First-principles data

Calculations on Co₂NiSi₆ (P3̄m1, No. 164) with PBE yield a DOS near E_F (about ±0.2 eV) of 0.223 states/eV per atom.
Calculations on the (010) surface of TiCoNi2Al2 (Amm2) (4.1 Å film) with PBEsol yield a DOS near E_F (about ±0.2 eV) of 0.771 states/eV per atom.